{"formula": "LuGaO3", "sg": "C2/m, no. 12", "xc": "DFT-PBEsol", "E_form [eV per atom]": -2.8}
{"formula": "In3PAs2", "sg": "Imm2, no. 44", "xc": "TPSS", "E_form [eV per atom]": -0.2}
{"formula": "WCrO6", "sg": "P4/nmm, no. 129", "xc": "DFT-PBEsol", "E_form [eV per atom]": -1.8}
{"formula": "ordered ZnS0.5Se0.5", "sg": "R3m, no. 160", "xc": "DFT-PBE", "remark": "doubtful: it includes the strain energy of another functional's geometry", "E_form [eV per atom]": -0.7}